Simulation summary

Task: estimate the HSE06@PBE result for Al3P2As [Imm2].
Answer: calculated bandgap 2.15 eV

Task: estimate the AM05 result for the nickel zirconium phosphide NiZrP₂ [P4/nmm, tetragonal].
Answer: average DOS within approximately ±0.2 eV of the Fermi level 0.426 states/eV per atom

Q: What does PBE+D3(BJ) give for a sheet of NiNb2S5 [Cmcm] (1 layer) (remark: doubtful)?
A: The average DOS within approximately ±0.2 eV of the Fermi level is 0.218 states/eV per atom.

Task: estimate the DFT-LDA result for InSi₂NbO₈ [I-4m2, tetragonal] (remark: doubtful: it includes the strain energy of another functional's geometry).
Answer: formation energy per atom -2.79 eV atom⁻¹